DFT results

Crystal	Space group	System	Method	Remark	Result
YAlO3	Pnma	self-trapped hole	r²SCAN	-	trapping energy 0.49 eV; level above valence band 1.50 eV; distortion energy 1.01 eV; hopping barrier 0.04 eV
C8H13CdCl2N5O4	P-1	self-localized electron	r²SCAN+rVV10	-	trapping energy 0.48 eV; level below conduction band 1.14 eV; distortion energy 0.66 eV
YScO2(O2)	Cm	self-localized electron	r²SCAN	-	trapping energy 2.49 eV; level below conduction band 4.09 eV; distortion energy 1.60 eV; hopping barrier 0.87 eV
ordered In0.5Al0.5P	P-4m2	self-localized electron	r²SCAN	no self-trapped carrier was found	trapping energy 0.00 eV
α-boron	R-3m	self-localized electron	r²SCAN	no self-trapped carrier was found	trapping energy 0.00 eV
triclinic magnesium pyrovanadate	-	hole self-trapping	r²SCAN	-	trapping energy 0.74 eV; level above valence band 1.89 eV; distortion energy 1.15 eV
orthorhombic silver gallium sulfide	-	self-localized electron	r²SCAN	no self-trapped carrier was found	trapping energy 0.00 eV
KNdS2	R-3m	hole self-trapping	r²SCAN+rVV10	-	trapping energy 0.02 eV; level above valence band 0.40 eV; distortion energy 0.38 eV